First-principles data

| crystal | symmetry | system | functional | remark | result |
|---|---|---|---|---|---|
| non-crystalline InGaZnO4 carrying 6.9 OH per nm² of surface | - | surface O atom (bonded to Zn, and to Mo of the adsorbate; 0.2 Å below the adsorbate-free surface's top heavy atom) beside intact adsorbed MoF6, adsorbed at an areal density of 0.86/nm² | HSE06 ΔSCF on r2SCAN+rVV10 geometries | its lab check passed, but had no case like this; one small patch, and a learned potential made the glass; the surface is metastable, as it has a lower form; at best metastable, as a reacted form is lower; a bond of the surface opens; less sure, as electrons probably drifted into a level that the hole pulls down | O 1s XPS binding energy referred to the vacuum level of the surface before adsorption and calibrated to a single measured peak 536.53 eV; XPS chemical shift of O 1s from the substrate component 1.99 eV |
| α-cristobalite SiO2(101) with 4.9 single silanols per nm² | - | reaction O-Hf(NEtMe)3* + H2Se → O-Hf(NEtMe)2(SeH)* + HNEtMe (co-reactant's ligand exchange; following O-H* + Hf(NEtMe)4 → O-Hf(NEtMe)3* + HNEtMe; the grafted Hf is bonded to one O and one OH of the surface), 1.63 nm² cell | RPBE//r2SCAN+rVV10 | r2SCAN+rVV10 missed its lab check on barriers; a lower path may exist | Ea (relative to the adsorbed state) 0.50 eV; transition-state energy relative to the separated reactants 0.66 eV |
| Pca2_1 HfO2 (100) slab in vacuum (5 cation layers) | - | bare slab, polar direction along c | r2SCAN+rVV10 | not checked against measurements; the k-mesh can miss a band edge | Eea relative to the bulk conduction-band edge (mean of both sides) 3.03 eV |
| Al3Ru2 | No. 139 | Os2Al3 structure, under uniaxial tensile stress along [100] | r²SCAN | - | length of the most stretched Al–Al bond at 0% tensile strain 3.076 Å; length of the most stretched Al–Al bond at 1% tensile strain 3.106 Å; length of the most stretched Al–Al bond at 2.5% tensile strain 3.153 Å; length of the most stretched Al–Al bond at 5% tensile strain 3.229 Å; length of the most stretched Al–Al bond at 7.5% tensile strain 3.306 Å; length of the most stretched Al–Al bond at 10% tensile strain 3.383 Å |
| CH2 adsorbed on Ru(0001) precovered with 1 ML H in fcc hollows | - | non-dissociative adsorption, θ = 0.99 nm⁻² | r2SCAN+rVV10 | a bond of the surface opens | adsorbate charge state from Bader charge analysis (net charge, electron gain negative) -0.31 e; Φ(with adsorbate) − Φ(without adsorbate) -0.40 eV; adsorbate spin magnetic moment from Hirshfeld partitioning (absolute value) 0.00 Bohr magnetons |
| amorphous In-Ga-Zn oxide (In:Ga:Zn = 3:1:2) | - | O atom (bonded to 2 In and 2 Zn; 3.07 Å from the defect) at an O vacancy (charge 0; the missing O was bonded to 2 In, 1 Ga and 1 Zn; nearest metals Ga at 1.5 Å, In at 1.9 Å, Zn at 2.0 Å, In at 2.6 Å and Ga at 3.0 Å) | r²SCAN | not checked against measurements; a learned potential made the glass; with the core hole its sign may differ | initial-state O 1s core-level binding energy shift relative to the O average in the defect-free film 0.23 eV; defect-induced initial-state shift in the O 1s binding energy of the same atom 0.04 eV |
| bimolecular gas-phase abstraction step CH3 + SiBr4 → CH3Br + SiBr3 | - | - | ωB97X-D3(BJ) | - | length of the newly formed C–Br bond in the second product 1.93 Å; Mayer bond order of the new C-Br bond in the second product 1.00; net charge on C in the second product from Hirshfeld population analysis -0.10 e |
| TiN (titanium mononitride) | No. 225 | O randomly substituted for N, mean over directions with stationary atoms, defect-to-lattice-site ratio 2.9:100, or 6% of the nitrogen positions | LDA + Kubo-Greenwood on PBEsol geometries | not checked against measurements | residual electrical resistivity 13.6 μΩ·cm; ratio of residual resistivity ρ0 to defect content 4.7 μΩ cm per % of sites |
| interstitial S impurity at the asymmetric Σ75 grain boundary (3 -4 0)/(2 -11 10) of bcc Mo, misorientation angle 52.2° | - | site at rank 3 of 93 in descending stability according to a machine-learned interatomic potential, solute atoms per area 0.67 nm⁻² | PBEsol | not checked against measurements | segregation energy vs. lowest-energy bulk site in Mo (E_seg < 0: bound) -2.65 eV |
| elemental silicon-I | - | substitutional Y (Y_Si), charge 0, spin 1/2, about C1 symmetry, nucleus: Si with 3 Si at 2.32 to 2.35 Å and 1 Y at 2.80 Å, part of the defect and with the most spin | HSE06 | sensitive to the k-mesh | Voronoi spin population of the atom 0.362 electrons; s-orbital spin population in the atom's PAW sphere 0.035 electrons; net p-electron spin within the atom's projector augmented-wave sphere 0.129 electrons; d-orbital spin population in the atom's PAW sphere -0.001 electrons |
| a-Si3N4 with 4.3 NH2/nm² and 4.3 NH/nm² | - | MoO2Cl2 adsorbed on a full inhibitor layer of trichloro(propyl)silane (bound by Si(nPr)Cl3 + H* → SiC3H7Cl2* + HCl; 2.6 per nm²), less one molecule per cell,, A = 1.16 nm² per cell | transition-state theory on HSE06-D3(BJ)//r2SCAN+rVV10 | not checked against measurements; one patch of a glass that a learned potential made; the slab has a lower form; with estimated vibrations | kB T² d ln k_des/dT for molecular desorption at 400 °C 0.57 eV; log10 k_des (k_des in s⁻¹) for desorption of the intact molecule at 250 °C 10.9; log10 k_des (k_des in s⁻¹) for desorption of the intact molecule at 400 °C 12.2; log10 k_des (k_des in s⁻¹) for desorption of the intact molecule at 550 °C 12.9 |
| zinc-blende Si0.5Ge0.5 | - | P–H defect pair (P_Ge–H_i), an ordered alloy, charge 0, C3v symmetry, local vibrational mode: the highest of 4, mainly a stretch of Si-H | PBEsol at r2SCAN's lattice | - | harmonic vibrational frequency (64-site supercell, single k-point) 1646 cm-1 |
| anatase TiO2 with 1 Te for Ti in 8 formula units | - | stress-free, space group Cm, the ideal anatase cell's axes a ≤ b | PBEsol | the same calculation in PBEsol on the r2SCAN+rVV10 structure missed its lab check; the gap is narrow, which makes responses unsure | optical dielectric constant along the a axis 7.54; high-frequency dielectric constant along b 7.49; optical permittivity ε∞ along c 6.77 |
| Nb-doped 2H-MoS2 (P63/mmc, 12.5% of Mo sites substituted, 2.3×10²¹ cm⁻³) | - | neutral dopants periodically arranged in the layered bulk, cell fixed to the undoped r2SCAN+rVV10 one, spin-orbit interaction omitted | TASK on r2SCAN+rVV10 geometries | not checked against measurements | energy of the lowest split conduction-band-edge level in the doped crystal relative to the undoped edge 0.072 eV; spectral weight carried by the lowest level arising from the conduction-band-edge splitting 69 %; doping-induced energy shift of the second level from the bottom of the split CB edge manifold 0.137 eV; spectral weight carried by the second-lowest level arising from the conduction-band-edge splitting 18 % |